Computed values

Crystal & Space group & Theory & Result \\
\hline
Ni2Si9C8 & P3m1 & the learned potential PET-OMATPES, at its own relaxed structure and not DFT's & mean atomic volume of the MLFF-optimized structure 10.66 Å³/atom; ML-potential energy of formation for structures optimised with the same potential -0.190 eV atom⁻¹; ML-potential decomposition energy (negative if stable, all structures relaxed with the same potential) 150 meV/atom \\
Cm3O2Cl5 & P21/m, monoclinic & r²SCAN+rVV10 & E_form -3.00 eV atom⁻¹ \\
BaCu2TiS4 & P2 & r²SCAN+rVV10 & net magnetic moment μ 0.00 Bohr magnetons per atom \\
MoCeN3 & R-3c, rhombohedral & r²SCAN & E_form -1.07 eV atom⁻¹ \\